First-principles data

Sn(CH$_3$)$_4$ + Zn(C$_2$H$_5$)$_2$ → Sn(C$_2$H$_5$)(CH$_3$)$_3$ + Zn(C$_2$H$_5$)(CH$_3$) TS (ligand exchange, gas phase), on the singlet potential energy surface / ωB97X-D3(BJ) / length of the forming Zn–C bond: 2.10 Å / Mayer bond order between the bond-forming Zn and C atoms: 0.70